Simulation summary

| crystal | symmetry | functional | enthalpy of formation [eV/atom] |
|---|---|---|---|
| trigonal zirconium diselenide | P-3m1 | HSE06+D3 | -1.54 |
| trigonal Cd4O5H2 | P-3m1 | r2SCAN+D4 | -1.24 |